Simulation summary

We ran GGA-PBE on a neutral Fe-on-Os antisite in OsFeNi6 in C2/m (32-atom cell) and found that its average outward breathing displacement of the defect's nearest neighbours is -0.002 Å and its largest displacement of a host atom is 0.018 Å.
When the neutral V(Zn) defect in rhombohedral MgZnSn2O6 in R3, rhombohedral (40 atoms/cell) is calculated with DFT-LDA, the average outward breathing displacement of the defect's nearest neighbours is 0.117 Å and the largest displacement of a host atom is 0.168 Å.
We ran r²SCAN on the neutral V(C) defect (next to 4 Ge) in tetragonal SiGeC2 in P-4m2, tetragonal (32 atoms/cell) and found that its average outward breathing displacement of the defect's nearest neighbours is -0.006 Å and its largest displacement of a host atom is 0.027 Å.
We ran GGA-PBEsol on the neutral Ru(W) defect (site 2 of 2) in orthorhombic W2RuIrO8 in Cmm2, orthorhombic (24 atoms/cell) and found that its average outward breathing displacement of the defect's nearest neighbours is 0.045 Å and its largest displacement of a host atom is 0.093 Å.
We ran GGA-PBEsol on the neutral V(In) defect (site 2 of 2) in tetragonal In3GaAl2Sb6 in P-4m2, tetragonal (24 atoms/cell) and found that its average outward breathing displacement of the defect's nearest neighbours is -0.430 Å and its largest displacement of a host atom is 0.435 Å.
We ran GGA-PBEsol on the neutral Al(Sb) defect in tetragonal Al2PSb in P-4m2, tetragonal (32 atoms/cell) and found that its average outward breathing displacement of the defect's nearest neighbours is -0.050 Å and its largest displacement of a host atom is 0.195 Å.
When the neutral Se(S) defect in trigonal Hf2SSe2Te in P3m1, trigonal (24 atoms/cell) is calculated with r2SCAN+D3(BJ), the average outward breathing displacement of the defect's nearest neighbours is 0.037 Å and the largest displacement of a host atom is 0.049 Å.
We ran PBE+D3(BJ) on the neutral Mo(Nb) defect in hexagonal NbMoS2Se2 in P-6m2, hexagonal (24 atoms/cell) and found that its average outward breathing displacement of the defect's nearest neighbours is -0.036 Å and its largest displacement of a host atom is 0.038 Å.
We ran GGA-PBE on the neutral C(Si) defect in tetragonal Si4C3Ge in I-42m, tetragonal (32 atoms/cell) and found that its average outward breathing displacement of the defect's nearest neighbours is -0.236 Å and its largest displacement of a host atom is 0.237 Å.
We ran r²SCAN on the neutral Ga(Al) defect (site 2 of 2) in triclinic In3GaAl2N6 in P1, triclinic (24 atoms/cell) and found that its average outward breathing displacement of the defect's nearest neighbours is 0.050 Å and its largest displacement of a host atom is 0.053 Å.
When the neutral V(Hg) defect in hexagonal Mg5Hg3 in P6_3/mcm, hexagonal (32 atoms/cell) is calculated with r²SCAN, the average outward breathing displacement of the defect's nearest neighbours is -0.028 Å and the largest displacement of a host atom is 0.133 Å.
When the neutral v(V) defect in orthorhombic VTaO4 in Cmmm, orthorhombic (24 atoms/cell) is calculated with GGA-PBE, the average outward breathing displacement of the defect's nearest neighbours is 0.169 Å and the largest displacement of a host atom is 0.305 Å.
When the neutral V(O) defect (site 1 of 3) in tetragonal BaSrTiO4 in I4mm, tetragonal (35 atoms/cell) is calculated with GGA-PBEsol, the average outward breathing displacement of the defect's nearest neighbours is 0.192 Å and the largest displacement of a host atom is 0.192 Å.
When a neutral O vacancy (site 2 of 6) in MgZn5O6 in P3m1 (36-atom cell) is calculated with GGA-PBEsol, the average outward breathing displacement of the defect's nearest neighbours is -0.217 Å and the largest displacement of a host atom is 0.313 Å.
We ran GGA-PBEsol on the neutral Zr(Hf) defect in rhombohedral HfZr3CN3 in R3m, rhombohedral (32 atoms/cell) and found that its average outward breathing displacement of the defect's nearest neighbours is 0.034 Å and its largest displacement of a host atom is 0.038 Å.
We ran GGA-PBEsol on the neutral V(Cu) defect (site 2 of 4) in orthorhombic Mg3Cu5 in C222, orthorhombic (32 atoms/cell) and found that its average outward breathing displacement of the defect's nearest neighbours is -0.005 Å and its largest displacement of a host atom is 0.327 Å.